DFT results

Q: What does r2SCAN give for monoclinic Rb₂SbBrCl₄ (Cm, monoclinic)?
A: The optical dielectric constant calculated with r2SCAN is 3.00.

Task: estimate the r2SCAN result for hexagonal NaBeP (P6̄m2, hexagonal).
Answer: optical dielectric constant calculated with r2SCAN 6.27

Task: estimate the r2SCAN result for tetragonal TlInSe₂ (I4/mcm, tetragonal).
Answer: optical dielectric constant calculated with r2SCAN 8.44

Q: What does r2SCAN give for tetragonal NaInTe₂ (I4/mcm, tetragonal)?
A: The optical dielectric constant calculated with r2SCAN is 8.19.

Q: What does r2SCAN give for triclinic Mg(PO₂F₂)₂·2H₂O (P1̄, triclinic)?
A: The optical dielectric constant calculated with r2SCAN is 2.11.

Task: estimate the r2SCAN result for orthorhombic Cd₂TaO₃(BO₃) (Cmcm, orthorhombic).
Answer: optical dielectric constant calculated with r2SCAN 4.12

Task: estimate the r2SCAN result for orthorhombic KMgBr₃ (Pnma, orthorhombic).
Answer: optical dielectric constant calculated with r2SCAN 3.05

Q: What does r2SCAN give for LaLuO3 (Pnma)?
A: The optical dielectric constant calculated with r2SCAN is 4.37.

Q: What does r2SCAN give for orthorhombic Ge₂SeS (Pmn2₁, orthorhombic)?
A: The optical dielectric constant calculated with r2SCAN is 11.73.

Q: What does r2SCAN give for tetragonal RbAlF₄ (P4/mbm, tetragonal)?
A: The optical dielectric constant calculated with r2SCAN is 2.04.

Q: What does r2SCAN give for cubic Cu₃TaTe₄ (P4̄3m, cubic)?
A: The optical dielectric constant calculated with r2SCAN is 8.86.

Q: What does r2SCAN give for monoclinic SrBe₄O₅ (C2, monoclinic)?
A: The optical dielectric constant calculated with r2SCAN is 2.94.